Calculated properties

ScInSe₂ (#166) was studied in HSE06, where its calculated electronic band gap equals 0.54 eV.
Within HSE06, Ag2InAlSe4 (I-4) is found to have a calculated electronic band gap of 1.61 eV.